DFT results

* Cs2SrF4 [I4/mmm, no. 139]: r²SCAN magnetic moment per atom 0.00 μB/atom
* CaLa8Ir4 [C2/m, no. 12]: r²SCAN theoretical band gap 0.00 eV
* MgHg2CdTe4 [I-42m, no. 121]: HSE06+D3 theoretical band gap 1.24 eV
* Li2Sn(OH)6 [P21/c, no. 14]: HSE theoretical Eg (direct) 5.95 eV, theoretical Eg^SOC 5.95 eV, calculated density 3.03 g/cm³, energy relative to the most stable decomposition products -6 meV per atom
* MgCd3Te4 [Amm2]: r²SCAN r2SCAN electronic dielectric constant 6.71
* Pt3Ge [I4/mcm, no. 140]: r²SCAN volume per atom 15.3 A^3/atom
* Sc3RhO6 [Ia-3]: r²SCAN volume per atom 11.6 A^3/atom
* (001)-oriented LaPtSi2 surface [Cmcm, no. 63]: r²SCAN workfunction 3.82 eV
* ordered MgSe0.5S0.5 [R-3m, no. 166]: a fit to the RPA's screening (on r2SCAN's bands) inverse screening length 1.26 Å⁻¹
* LuMgCrS4 [Imma]: r2SCAN+rVV10 bulk modulus K 77 GPa
* (111)-oriented Y3In5 surface [Cmcm, no. 63]: r²SCAN (remark: on (111), next to In and Y) N2 dissociated-state energy with the fragments next to each other (r2SCAN meta-GGA) -1.63 eV
* Ti6Si2B [P-62m, no. 189]: r²SCAN bulk modulus K 158 GPa
* Sr2Fe2OSe2F2 [I4/mmm, no. 139]: r2SCAN+U volume per atom 17.5 A^3/atom
* Sc8Ni7CuP8 [Pm, no. 6], spin polarisation off: r²SCAN volume per atom 13.9 A^3/atom
* MnCoGa [P4/nmm]: r²SCAN calculated density 8.15 g/cm³, energy relative to the most stable decomposition products 40 meV per atom, atomisation energy per atom 3.81 eV/atom, electronic density of states at the Fermi level N(EF) 0.44 per eV per atom
* MnFeSi [P3m1, no. 156]: r²SCAN calculated density 7.21 g/cm³, energy relative to the most stable decomposition products 133 meV per atom, atomisation energy per atom 4.41 eV/atom, electronic density of states at the Fermi level N(EF) 0.32 per eV per atom
* U2RhSi3 [P6/mmm, no. 191]: r²SCAN enthalpy of formation -0.69 eV/atom
* Ca3As4 [Fdd2, no. 43]: r2SCAN+rVV10 calculated density 4.09 g/cm³, energy relative to the most stable decomposition products 3 meV per atom, atomisation energy per atom 3.82 eV/atom
* (110)-oriented SrMg3O4 surface [Pm-3m, no. 221]: r²SCAN (remark: perhaps lowered by a distortion) E_surf 1.19 J m-2
* YMgZn17 [R3m, no. 160]: r2SCAN+rVV10 elongation of the equilibrium crystal shape 1, flatness of the minimum-surface-energy crystal shape 1.016, area fraction of the dominant facet family in the Wulff shape 27 %, ⟨γ⟩_Wulff 1.23 J m-2, formation energy at a particle size of 5 nm -0.008 eV/atom, Wadell sphericity of the Wulff polyhedron 0.97
* Cs3TaO4 [Pnma, no. 62]: a fit to the RPA's screening (on r2SCAN's bands) inverse screening length 1.27 Å⁻¹
* Ca10Si3O12(SO4)3F2 [P-6, no. 174]: r²SCAN magnetic moment per atom 0.00 μB/atom
* BaAlIO6 [P312, no. 149]: HSE theoretical band gap 4.95 eV
* Ge3Se2S [Pnma, no. 62], start: r²SCAN: GW (G₀W₀@r2SCAN) theoretical band gap 1.70 eV
* Ti2Mn [I4/mmm, no. 139]: r2SCAN+Gutzwiller m*/m_band (Gutzwiller approximation) 1.08, γ per f.u. (Gutzwiller) 9.7 mJ/(mol K²), single-axis root-mean-square local moment of the most magnetic atom in the Gutzwiller approximation 1.61 Bohr magnetons
* hexagonal CsCdBr3: r2SCAN+rVV10 magnetic moment per atom 0.00 μB/atom
* Bi4Te5S [Cm]: r²SCAN r2SCAN electronic dielectric constant 22.24
* LiTcSn4 [I4/mcm, no. 140]: r2SCAN+rVV10 bulk modulus K 73 GPa
* (20-21)-oriented BaAg3Cd2 surface [P6/mmm, no. 191]: r²SCAN E_surf 0.68 J m-2
* FeAsSe [P21/c], Co on Fe's site: the study of a defect (r2SCAN, against HSE06's band edges) ΔEf of the defect at midgap under optimal growth conditions for its formation -0.74 eV
* CuPdSe2 [Pmna]: r2SCAN+rVV10 enthalpy of formation -0.23 eV/atom
* PaCoAs [P3m1, no. 156]: r²SCAN magnetic moment per atom 0.00 μB/atom